First-principles data

1. CuRhVS4 (#74): DFT (r2SCAN) plasma frequency 1.83 eV, rms Fermi velocity 2.33 ×10⁵ m/s, resistivity times mean free path 36.4 ×10⁻¹⁶ Ω m², lowest plasma frequency 1.48 eV, highest plasma frequency 2.00 eV, resistivity times mean free path along best axis 31.1 ×10⁻¹⁶ Ω m²
2. LaMgGa6 (#25): DFT (r2SCAN) plasma frequency 4.91 eV, rms Fermi velocity 7.11 ×10⁵ m/s, resistivity times mean free path 15.6 ×10⁻¹⁶ Ω m², lowest plasma frequency 4.79 eV, highest plasma frequency 5.05 eV, resistivity times mean free path along best axis 14.6 ×10⁻¹⁶ Ω m²
3. Ag3Al (I4/mmm): DFT (r2SCAN) plasma frequency 8.65 eV, rms Fermi velocity 12.7 ×10⁵ m/s, resistivity times mean free path 8.68 ×10⁻¹⁶ Ω m², lowest plasma frequency 8.42 eV, highest plasma frequency 8.77 eV, resistivity times mean free path along best axis 8.64 ×10⁻¹⁶ Ω m²
4. ZnNi2O3(O2) (#12): r2SCAN+U plasma frequency 1.97 eV, rms Fermi velocity 3.75 ×10⁵ m/s, resistivity times mean free path 49.2 ×10⁻¹⁶ Ω m², lowest plasma frequency 0.02 eV, highest plasma frequency 3.22 eV, resistivity times mean free path along best axis 18.6 ×10⁻¹⁶ Ω m²
5. La4Co3Al16 (#123): DFT (r2SCAN) plasma frequency 2.44 eV, rms Fermi velocity 4.46 ×10⁵ m/s, resistivity times mean free path 39.3 ×10⁻¹⁶ Ω m², lowest plasma frequency 1.22 eV, highest plasma frequency 2.87 eV, resistivity times mean free path along best axis 29.1 ×10⁻¹⁶ Ω m²
6. NiAu3Sn6 (P21/c): DFT (r2SCAN) plasma frequency 4.06 eV, rms Fermi velocity 5.98 ×10⁵ m/s, resistivity times mean free path 19.1 ×10⁻¹⁶ Ω m², lowest plasma frequency 3.84 eV, highest plasma frequency 4.37 eV, resistivity times mean free path along best axis 16.9 ×10⁻¹⁶ Ω m²
7. PuRuB2 (#62): DFT (r2SCAN) plasma frequency 2.13 eV, rms Fermi velocity 2.12 ×10⁵ m/s, resistivity times mean free path 28.0 ×10⁻¹⁶ Ω m², lowest plasma frequency 1.54 eV, highest plasma frequency 2.72 eV, resistivity times mean free path along best axis 18.7 ×10⁻¹⁶ Ω m²
8. MgPd6Au2 (P42/mnm): DFT (r2SCAN) plasma frequency 4.39 eV, rms Fermi velocity 3.85 ×10⁵ m/s, resistivity times mean free path 11.9 ×10⁻¹⁶ Ω m², lowest plasma frequency 4.34 eV, highest plasma frequency 4.47 eV, resistivity times mean free path along best axis 10.4 ×10⁻¹⁶ Ω m²
9. Y2MgZn4Ga3 (P-4m2): DFT (r2SCAN) plasma frequency 4.70 eV, rms Fermi velocity 7.13 ×10⁵ m/s, resistivity times mean free path 17.5 ×10⁻¹⁶ Ω m², lowest plasma frequency 4.07 eV, highest plasma frequency 4.98 eV, resistivity times mean free path along best axis 15.9 ×10⁻¹⁶ Ω m²
10. BaAgSn2Se6 (#15): r2SCAN+rVV10 plasma frequency 0.96 eV, rms Fermi velocity 1.87 ×10⁵ m/s, resistivity times mean free path 106 ×10⁻¹⁶ Ω m², lowest plasma frequency 0.81 eV, highest plasma frequency 1.14 eV, resistivity times mean free path along best axis 76.6 ×10⁻¹⁶ Ω m²
11. NdRhZn (#62): DFT (r2SCAN) plasma frequency 2.98 eV, rms Fermi velocity 3.79 ×10⁵ m/s, resistivity times mean free path 22.9 ×10⁻¹⁶ Ω m², lowest plasma frequency 2.26 eV, highest plasma frequency 3.73 eV, resistivity times mean free path along best axis 14.6 ×10⁻¹⁶ Ω m²
12. VPdGa2 (#123): DFT (r2SCAN) plasma frequency 2.92 eV, rms Fermi velocity 3.63 ×10⁵ m/s, resistivity times mean free path 23.3 ×10⁻¹⁶ Ω m², lowest plasma frequency 2.65 eV, highest plasma frequency 3.38 eV, resistivity times mean free path along best axis 21.5 ×10⁻¹⁶ Ω m²
13. CaPd2Ga2 (#129): DFT (r2SCAN) plasma frequency 4.67 eV, rms Fermi velocity 5.64 ×10⁵ m/s, resistivity times mean free path 13.8 ×10⁻¹⁶ Ω m², lowest plasma frequency 4.17 eV, highest plasma frequency 4.90 eV, resistivity times mean free path along best axis 11.8 ×10⁻¹⁶ Ω m²
14. Y3IrPt2In2Sn (#38): DFT (r2SCAN) plasma frequency 3.53 eV, rms Fermi velocity 3.81 ×10⁵ m/s, resistivity times mean free path 17.2 ×10⁻¹⁶ Ω m², lowest plasma frequency 2.89 eV, highest plasma frequency 4.43 eV, resistivity times mean free path along best axis 11.1 ×10⁻¹⁶ Ω m²
15. V3Mn2Ru (#123): DFT (r2SCAN) plasma frequency 4.05 eV, rms Fermi velocity 3.66 ×10⁵ m/s, resistivity times mean free path 12.2 ×10⁻¹⁶ Ω m², lowest plasma frequency 3.60 eV, highest plasma frequency 4.25 eV, resistivity times mean free path along best axis 10.8 ×10⁻¹⁶ Ω m²
16. YNb2Ru5B2 (#65): DFT (r2SCAN) plasma frequency 2.76 eV, rms Fermi velocity 3.36 ×10⁵ m/s, resistivity times mean free path 23.5 ×10⁻¹⁶ Ω m², lowest plasma frequency 2.42 eV, highest plasma frequency 3.30 eV, resistivity times mean free path along best axis 15.6 ×10⁻¹⁶ Ω m²